{"formula": "tetragonal ordered TiPdAuIn0.5Al0.5", "sg": "P-4m2, no. 115", "case": "Au_Ti⁰ defect (8-fold site), 32-atom cell, from the pure elements", "xc": "r²SCAN+SOC", "E_form [eV]": 1.5}
{"formula": "monoclinic ordered Sn0.4Ge0.3Si0.3", "sg": "Cm, no. 8", "case": "V_Si⁰ defect (site 1 of 3), 30-atom cell", "xc": "r2SCAN", "mean radial shift ⟨Δr⟩ of the defect's first neighbours (negative if inward) [Å]": -0.510, "largest displacement magnitude among host-lattice atoms [Å]": 1.692}
{"formula": "D022 VAl3", "case": "Li_Al defect (site 2 of 2), 1 in 27", "xc": "PBEsol+DMFT", "maximum long-time d-shell magnetic moment in the paramagnetic phase [μB]": 0.286, "largest instantaneous d-shell magnetic moment [μB]": 1.874}
{"formula": "tetragonal ScGeSe(1 0 0) slab", "sg": "P4/nmm, no. 129", "case": "9.2 Å film", "xc": "PET-OMat-S (machine-learned potential)", "γ_surf [J m⁻²]": 1.0}
{"formula": "hexagonal Sc2Ni3Si(10-10) slab", "sg": "P63/mmc, no. 194", "case": "4.3 Å film", "xc": "HSE06", "calculated band-gap energy [eV]": 0.0}
{"formula": "Mg2SeI2", "sg": "P-3m1", "xc": "rVV10", "VRH shear modulus G [GPa]": 14.67, "VRH Young's modulus [GPa]": 37.34, "c11 [GPa]": 67.92, "c12 [GPa]": 20.22, "c13 [GPa]": 10.89, "c33 [GPa]": 38.57}
{"formula": "orthorhombic Ba2Mn2CoNiP4", "sg": "C222, no. 21", "xc": "PBEsol+DMFT", "calculated band-gap energy [eV]": 0.0}
{"formula": "orthorhombic CaZrO3", "sg": "Pnma", "case": "Rh substituting for Ca, 1 in 8", "xc": "HSE06", "calculated gap between the highest occupied and lowest unoccupied levels [eV]": 2.969, "total magnetic moment per cell [μB]": 3, "maximum spin magnetic moment on a single atom [μB]": 2.198}